Computed values

HSE06-D3(BJ)//r2SCAN+rVV10 gives the etch step (*Ge)2(*GeH)Ge(SH) + H2O(g) + H2O(g) → (*Ge)2Ge(OH)(SH) + *GeH2 + H2O(g) (H2O breaking the Ge-Ge dimer bond, with a second H2O as the proton's relay) on SH/H-terminated Ge(100)-(2×1), one SH and one H per dimer, with the SH groups all on one side of the row (at a site where one Ge atom starts bonded to S at 2.26, Ge at 2.45, Ge at 2.46, Ge at 2.50 Å, 1.28 nm² cell) (remark: r2SCAN+rVV10 missed its lab check on barriers) an activation barrier relative to the adsorbed state of 1.50 eV, a ΔE_TS (relative to the separated reactants) of 0.53 eV, an activation energy of the reverse reaction, measured from the adsorbed products of 0.81 eV and a maximum energy climb along the path through desorption, from any state to a later one of 1.50 eV. HSE06-D3(BJ)//r2SCAN+rVV10 with a ωB97M-V cluster correction predicts that the reaction O-AlMe2* + iPrOH → O-AlMe(OiPr)* + CH4 (co-reactant's ligand exchange; following O-H* + AlMe3 → O-AlMe2* + CH4; the grafted Al is bonded to one O and one OH of the surface) on α-cristobalite SiO2(101) with 4.9 single silanols per nm² (1.63 nm² cell) (remark: r2SCAN+rVV10 missed its lab check on barriers) has an energy barrier relative to the adsorbed reactants of 1.04 eV, a ΔE_TS (vs. separated reactants) of -0.02 eV and a reverse barrier height measured from the adsorbed product state of 1.37 eV. rev-vdW-DF2//r2SCAN+rVV10 predicts that the etch step (*N)2(*NH)SnF + HF(g) + H2O(g) → (*N)2SnF2···*NH2 + H2O(g) (HF adding across the Sn-N back bond (to *NH), with H2O as the proton's relay; Sn in place of the reacting Si atom) on β-Si3N4(0001) with surface group densities of 6.0 nm⁻² for NH2 and 6.0 nm⁻² for NH (1.50 nm² cell) (remark: r2SCAN+rVV10 missed its lab check on barriers; a lower path may exist) has an activation barrier relative to the adsorbed reactants of 1.12 eV.